Simulation summary

formula & space group & case & theory & remark & result \\
\hline
the reaction IrCl(CO)3* → IrCl(CO)2* + CO* on Ir(111) precovered with 11.6 Al per nm² & - & 1.03 nm² cell & r²SCAN+rVV10//rev-vdW-DF2 & the same calculation in rev-vdW-DF2 missed its lab check on clean surfaces' barriers; the surface itself rearranges; an adsorbed state may be short-lived; it may split as it lands; the search may have missed a lower arrangement of the layer; the path may rise further; only an estimate, as no saddle converged; further bonds break past the saddle & activation barrier from the adsorbed reactant 2.25 eV \\
α-cristobalite SiO$_{2}$(101) terminated by 4.9 non-geminal single silanol groups per nm² & - & reaction O-VOCl2* + H2O → O-VCl2(OH)2* (addition across a double bond; following O-H* + VOCl3 → O-VOCl2* + HCl; the grafted V is bonded to one O of the surface), 1.63 nm² surface cell & transition-state theory on ωB97M-V//r²SCAN+rVV10 & not checked against measurements & log10 of the rate of crossing the barrier in s⁻¹ (from the gas at 1 Torr, per free site, 100 °C) -9.2; log10 of the rate of crossing the barrier in s⁻¹ (from the gas at 1 Torr, per free site, 200 °C) -7.1; log10 of the rate of crossing the barrier in s⁻¹ (from the gas at 1 Torr, per free site, 300 °C) -5.8; log10 of the rate of crossing the barrier in s⁻¹ (from the gas at 1 Torr, per free site, 400 °C) -4.9; log10 of the rate constant of crossing the barrier in s⁻¹ (from the adsorbed state, 100 °C) -6.5; log10 of the rate constant of crossing the barrier in s⁻¹ (from the adsorbed state, 200 °C) -2.8 \\
LaAlO$_{3}$ in the amorphous state & - & reaction Al-O + NH3 → Al-NH2 + H-O of one molecule with one Al-O bond, at one 1.78 Å bond picked for a low transition state, with the attacked Al bonded to 4 O, and the leaving O to 2 Al and 2 La at angles of 99°, 109° and 136° to the bond, with the molecule beside it, before it reacts & r²SCAN+rVV10 & a learned potential made the glass; other bonds change too & Bader charge of the attacked Al 2.49 e; Bader charge of the leaving O -1.50 e; Bader charge of the molecule's N -1.38 e; Bader charge of the transferred H 0.51 e \\
additional rhodium atom in an amorphous SiBCN matrix containing 8% hydrogen & - & most stable site in each amorphous cell, cell-averaged & HSE06 on r²SCAN geometries & not checked against measurements; the glass is a bond-switching model; the guest binds to a flaw of the glass in some cells; charge or spin leaves the guest in some cells & transition level above valence band (+1/-1) 1.88 eV \\
bond scission of adsorbed Mo(CH$_{2}$CHCHCH$_{2}$)$_{3}$ that gives Mo(CH$_{2}$CHCHCH$_{2}$)$_{2}$(CH$_{2}$CHCHCH)* and H* on molybdenum (110) & - & - & harmonic transition-state theory on r²SCAN+rVV10//rev-vdW-DF2 & the same calculation in rev-vdW-DF2 missed its lab check on barriers & log10 of the forward rate constant in s⁻¹ (200 °C) 12.0; log10 of the forward rate constant in s⁻¹ (300 °C) 12.2; log10 of the forward rate constant in s⁻¹ (400 °C) 12.4; log10 of the backward rate constant in s⁻¹ (300 °C, per site at unit coverages) 1.7 \\
MgO & Fm-3m & B on Mg's site next to B on Mg's site, charge -1, spin 1/2, about C2v symmetry & DFT-HSE06 & - & net spin on all the B atoms 0.64 electrons; net spin on all the Mg atoms 0.04 electrons; net spin on all the O atoms 0.32 electrons \\
entrance-channel complex of the protolysis AlCl3(g) + CH3C(O)OH(g) → Al(CH3C(O)O)Cl2(g) + HCl(g) & - & multiplicity = 1 & ωB97X-D3(BJ) & - & H-Cl distance (bond that the reaction forms) 2.03 Å; H-Cl Mayer bond order (bond that the reaction forms) 0.18 \\
corundum (Al$_{2}$O$_{3}$) & - & Ta interstitial, ground-state configuration along the migration path & DFT-r2SCAN & a rival form or path lies close; not checked against measurements & relaxation volume (charge +2, Fermi level at the valence band top) 23.9 Å³; relaxation volume (charge +2, Fermi level at the conduction band bottom) 39.8 Å³ \\